Calculated properties

Compound & Space group & Case & observed & Functional & Result \\
\hline
Pd$_3$NiK$_4$F$_{12}$ & Im-3m & - & - & r2SCAN+U & density ρ 4.24 g cm⁻³ \\
Al$_3$Fe$_7$V$_2$ & I4/mmm & - & - & DFT (PBE) & density ρ 6.89 g cm⁻³; decomposition energy (negative if stable) 25 meV/atom; cohesive energy of the solid 4.95 eV/atom; D(E$_F$) 0.57 per eV per atom \\
CsAg2As & I41/amd & - & - & DFT (r2SCAN) & density ρ 5.04 g cm⁻³; cohesive energy of the solid 2.54 eV/atom \\
TaMnCo2As2 & I-42d & - & - & DFT (PBE) & density ρ 9.22 g cm⁻³; cohesive energy of the solid 4.98 eV/atom; D(E$_F$) 0.38 per eV per atom \\
MnLi$_2$N$_2$ & I-42d & - & - & DFT (r2SCAN) & density ρ 3.18 g cm⁻³; cohesive energy of the solid 3.78 eV/atom; D(E$_F$) 0.245 per eV per atom \\
NiBiBa$_2$O$_6$ & Fm-3m & - & - & r2SCAN+U & density ρ 7.65 g cm⁻³; decomposition energy (negative if stable) 67 meV/atom; D(E$_F$) 0.18 per eV per atom \\
Pt2SnSi & Pmn21 & - & - & DFT (r2SCAN) & density ρ 12.91 g cm⁻³; decomposition energy (negative if stable) 56 meV/atom; cohesive energy of the solid 5.42 eV/atom; D(E$_F$) 0.26 per eV per atom \\
MnNi$_2$Na$_2$Cl$_8$ & C2/m & - & - & r2SCAN+U & density ρ 2.84 g cm⁻³; decomposition energy (negative if stable) 20 meV/atom \\
(H$_3$O)Na$_3$(SO$_4$)$_2$·H$_2$O & P1 & nonmagnetic calculation & - & DFT (r2SCAN) & density ρ 1.87 g cm⁻³; cohesive energy of the solid 4.00 eV/atom \\
WRuLiO$_6$ & Pbcn & - & - & r2SCAN+rVV10 & density ρ 6.75 g cm⁻³; decomposition energy (negative if stable) 36 meV/atom; cohesive energy of the solid 5.61 eV/atom \\
CdNpO4 & Cmmm & - & - & DFT (r2SCAN) & density ρ 8.15 g cm⁻³; decomposition energy (negative if stable) -65 meV/atom; cohesive energy of the solid 5.28 eV/atom \\
VLiN$_2$ & Pna2$_1$ & - & - & DFT (r2SCAN) & density ρ 3.18 g cm⁻³; decomposition energy (negative if stable) -1 meV/atom; cohesive energy of the solid 4.97 eV/atom \\
V4SiSb2 & I4/mcm & - & - & DFT (r2SCAN) & density ρ 6.66 g cm⁻³; cohesive energy of the solid 4.46 eV/atom; D(E$_F$) 0.63 per eV per atom \\
cubic Laves phase Rh$_2$Gd & - & - & - & DFT (r2SCAN) & density ρ 11.33 g cm⁻³; decomposition energy (negative if stable) -105 meV/atom; cohesive energy of the solid 5.70 eV/atom; D(E$_F$) 0.48 per eV per atom \\
SnRh & P6$_3$/mmc & - & - & DFT (r2SCAN) & density ρ 9.66 g cm⁻³; decomposition energy (negative if stable) 10 meV/atom; cohesive energy of the solid 4.83 eV/atom; D(E$_F$) 0.36 per eV per atom \\
Zr$_3$S$_4$ & Cmmm & - & - & DFT (r2SCAN) & density ρ 4.84 g cm⁻³; decomposition energy (negative if stable) 54 meV/atom; cohesive energy of the solid 5.94 eV/atom; D(E$_F$) 0.48 per eV per atom \\
GdSb$_2$ & Cmce & - & - & r2SCAN+rVV10 & density ρ 7.95 g cm⁻³; decomposition energy (negative if stable) 15 meV/atom; cohesive energy of the solid 4.18 eV/atom; D(E$_F$) 0.25 per eV per atom \\
TiBaLi$_2$O$_4$ & Ama2 & - & - & DFT (r2SCAN) & density ρ 4.11 g cm⁻³; decomposition energy (negative if stable) 36 meV/atom; cohesive energy of the solid 5.52 eV/atom \\
SnAg$_2$SeS$_2$ & Cc & - & - & DFT (PBE) & density ρ 5.06 g cm⁻³; decomposition energy (negative if stable) 5 meV/atom; cohesive energy of the solid 3.06 eV/atom; D(E$_F$) 0.011 per eV per atom \\
CaB$_2$C$_6$ & Fmm2 & - & - & DFT (r2SCAN) & density ρ 2.17 g cm⁻³; decomposition energy (negative if stable) 42 meV/atom; cohesive energy of the solid 6.89 eV/atom \\
VFeLi$_2$O$_4$ & C222$_1$ & - & - & DFT (r2SCAN) & density ρ 4.44 g cm⁻³; decomposition energy (negative if stable) 60 meV/atom; cohesive energy of the solid 5.20 eV/atom; D(E$_F$) 0.25 per eV per atom \\
Na$_5$SbS$_4$ & Cmc2$_1$ & - & - & DFT (r2SCAN) & density ρ 2.34 g cm⁻³; decomposition energy (negative if stable) 44 meV/atom; cohesive energy of the solid 3.05 eV/atom \\
dimolybdenum nitride (Mo$_2$N) & P-31m & - & Mo2N (phase not stated): density = 9.46 g/cm³ & DFT (r2SCAN) & density ρ 9.35 g cm⁻³; cohesive energy of the solid 5.66 eV/atom; D(E$_F$) 0.66 per eV per atom \\
Mn$_4$Ba$_2$AsP$_3$ & P4mm & - & - & DFT (r2SCAN) & density ρ 5.05 g cm⁻³; decomposition energy (negative if stable) 3 meV/atom; cohesive energy of the solid 4.04 eV/atom \\